DFT results

compound, space group, system, functional, long-wave refractive index by independent particles, long-wave birefringence by independent particles
MgV2Se3, P63/mcm, "gap: HSE06, wavelength: 589, thickness: 500", "r2SCAN+rVV10 with independent particles and HSE06's gap, at long wavelengths", 2.62, 0.099
MgZnScAlS₅, P3m1, "gap: HSE06, wavelength: 589, thickness: 500", "r2SCAN with independent particles and HSE06's gap, at long wavelengths", 2.35, 0.009
Li₂MgCdHfO₅, C2, "gap: HSE06, wavelength: 589, thickness: 500", "r2SCAN with independent particles and HSE06's gap, at long wavelengths", 1.90, 0.023
Rb₅GeO₃(NH)(NH₂), P1̄, "gap: HSE06, wavelength: 589, thickness: 500", "r2SCAN with independent particles and HSE06's gap, at long wavelengths", 1.66, 0.032